Simulation summary

| formula | symmetry | case | method | theoretical widest gap near the Fermi level [eV] | theoretical gap between filled and empty levels [eV] | measured |
|---|---|---|---|---|---|---|
| Li2ZnGeSe4 | Pc | - | HSE06 | 2.893 | 2.893 | band gap 1.86 eV (monoclinic) |
| Pb5SnS2Te4 | Pm | Na substituting for Pb (site 3 of 5), 1 in 10 | r2SCAN-L | 0.740 | 0.000 | - |